Q: What does GFN1-xTB (tight binding) give for monoclinic Nb₂W₂S₅Se₃ in Pm?
A: The near-Fermi-level density of states (DOS, window half-width ≈ 0.4 eV) is 0.760 states/eV per atom.

Q: What does r2SCAN meta-GGA give for tetragonal Sr₄LiHgPd₈Sb₆ in I4̄2m?
A: The near-Fermi-level density of states (DOS, window half-width ≈ 0.4 eV) is 0.412 states/eV per atom and the ΔE_mix vs. P4̄m2 Sr₂LiPd₄Sb₃ and P4̄m2 Sr₂HgPd₄Sb₃ is -1.615 meV atom⁻¹.

Task: estimate the mBEEF result for HoFe3B2 in P6/mmm.
Answer: near-Fermi-level density of states (DOS, window half-width ≈ 0.4 eV) 1.017 states/eV per atom, spin polarization near EF -74.44 % and maximum local spin moment 3.448 Bohr magnetons

Task: estimate the r2SCAN+D3(BJ)-ATM result for tetragonal Mg₃Pd₁₂Ag in P4/mmm.
Answer: near-Fermi-level density of states (DOS, window half-width ≈ 0.4 eV) 0.814 states/eV per atom

Q: What does AM05 give for a neutral vacant calcium site in tetragonal Sr₂CaAg₂ in P4/mbm (30-atom cell)?
A: The near-Fermi-level density of states (DOS, window half-width ≈ 0.4 eV) is 0.641 states/eV per atom.

Task: estimate the optB86b-vdW result for trigonal Ba₃Ru₂BiO₉ in P3̄m1.
Answer: near-Fermi-level density of states (DOS, window half-width ≈ 0.4 eV) 0.583 states/eV per atom

Task: estimate the r2SCAN+SOC result for Cd substituting for Ag in Zr2AgIn in P4/mmm (1 in 8).
Answer: near-Fermi-level density of states (DOS, window half-width ≈ 0.4 eV) 0.766 states/eV per atom

Task: estimate the MGGAC result for neutral antisite aluminum on the titanium sublattice in D019 TiAl₃ (48-atom cell).
Answer: near-Fermi-level density of states (DOS, window half-width ≈ 0.4 eV) 0.452 states/eV per atom

Task: estimate the HSE06 hybrid DFT result for a neutral vacant oxygen site (next to 2 Nb) in monoclinic Ca₂Nb₃O₈ in C2/m (26-atom cell).
Answer: near-Fermi-level density of states (DOS, window half-width ≈ 0.4 eV) 0.048 states/eV per atom

Task: estimate the HSE06 hybrid DFT result for calcium at the yttrium position in rhombohedral Y₂Rh₃Ge in R3̄m (1 in 8).
Answer: near-Fermi-level density of states (DOS, window half-width ≈ 0.4 eV) 0.403 states/eV per atom

Task: estimate the vdW-DF2 result for monoclinic HfZrAl₃ in C2.
Answer: near-Fermi-level density of states (DOS, window half-width ≈ 0.4 eV) 0.555 states/eV per atom

Task: estimate the PBEsol+SOC result for In substituting for Ir in IrAl3 in P63/mmc (25% In).
Answer: near-Fermi-level density of states (DOS, window half-width ≈ 0.4 eV) 0.228 states/eV per atom

Q: What does DFT (PBEsol) give for monoclinic Y₅AgSeS₃ in Cm?
A: The near-Fermi-level density of states (DOS, window half-width ≈ 0.4 eV) is 0.486 states/eV per atom and the ΔE_mix vs. C2/m Y₅AgSe₄ and C2/m Y₅AgS₄ is 1.502 meV atom⁻¹.

Q: What does DFT (PBEsol) give for orthorhombic PbGe₂Se₃ in Cmcm?
A: The near-Fermi-level density of states (DOS, window half-width ≈ 0.4 eV) is 0.225 states/eV per atom and the highest Γ-point phonon frequency of the simulation cell is 166.8 cm-1.

Task: estimate the SG4 result for Zn substituting for Ga in Sc4Rh2PtGa in R-3m (1 in 4).
Answer: near-Fermi-level density of states (DOS, window half-width ≈ 0.4 eV) 0.560 states/eV per atom

Q: What does HSE06 hybrid DFT give for CaAgZn4 in F-43m?
A: The near-Fermi-level density of states (DOS, window half-width ≈ 0.4 eV) is 0.346 states/eV per atom.

Task: estimate the HISS result for trigonal Nb₂Mo₂Co₃ in P3m1 (remark: doubtful).
Answer: near-Fermi-level density of states (DOS, window half-width ≈ 0.4 eV) 0.520 states/eV per atom and ΔE_mix vs. P6/mmm Mo₄Co₃ and P6/mmm Nb₄Co₃ -21.84 meV atom⁻¹

Q: What does MS-B86bl give for a neutral Al vacancy (next to 8 Ag and 4 Al) in Ag2Al5 in I4/mmm (35-atom cell) (remark: doubtful)?
A: The near-Fermi-level density of states (DOS, window half-width ≈ 0.4 eV) is 0.320 states/eV per atom.

Q: What does DFT (PBEsol) give for a neutral vacant palladium site (site 1 of 3) in orthorhombic MnPd₅ in Amm2 (36-atom cell)?
A: The near-Fermi-level density of states (DOS, window half-width ≈ 0.4 eV) is 1.213 states/eV per atom, the spin polarization near EF is -0.86 %, the total spin magnetic moment of the cell is 0.167 Bohr magnetons and the maximum local spin moment is 3.957 Bohr magnetons.

Task: estimate the GAM result for zirconium at the gold position in A15 Ta₃Au (1 in 8).
Answer: near-Fermi-level density of states (DOS, window half-width ≈ 0.4 eV) 1.066 states/eV per atom

Q: What does r2SCAN meta-GGA give for YbGa2Al2 in I4/mmm (remark: doubtful)?
A: The near-Fermi-level density of states (DOS, window half-width ≈ 0.4 eV) is 1.083 states/eV per atom.

Task: estimate the DFT (PBEsol) result for Ag5RhCo6Al4 in Fmm2.
Answer: near-Fermi-level density of states (DOS, window half-width ≈ 0.4 eV) 0.870 states/eV per atom, spin polarization near EF -57.70 % and maximum local spin moment 1.699 Bohr magnetons

Q: What does r2SCAN+D3(BJ)-ATM give for tetragonal Pt₃Al in P4/mbm?
A: The near-Fermi-level density of states (DOS, window half-width ≈ 0.4 eV) is 0.502 states/eV per atom.

Q: What does v2-sregTM give for palladium at the platinum position in rhombohedral MgPt₂Zn₂Ga₂ in R3̄m (1 in 8)?
A: The near-Fermi-level density of states (DOS, window half-width ≈ 0.4 eV) is 0.264 states/eV per atom.